## Th(SeO3)(SeO4) (P21/c, monoclinic)
HSE06 results
theoretical min. direct gap: 5.99 eV
theoretical energy gap including spin-orbit interaction: 5.97 eV
theoretical direct band gap with SOC: 5.99 eV

## CsKGeF6 (P312, trigonal)
r²SCAN results
theoretical min. direct gap: 6.89 eV

## K2Pt (Fm-3m, cubic)
HSE06 results
theoretical min. direct gap: 2.32 eV
theoretical energy gap including spin-orbit interaction: 1.80 eV
theoretical direct band gap with SOC: 1.87 eV

## Mg2ZnTe3 (Cc)
GW (G0W0@r2SCAN) results
theoretical min. direct gap: 3.53 eV
quasiparticle renormalization factor Z at the VBM: 0.78
Z(CBM): 0.81
theoretical energy gap including spin-orbit interaction: 3.28 eV
theoretical direct band gap with SOC: 3.28 eV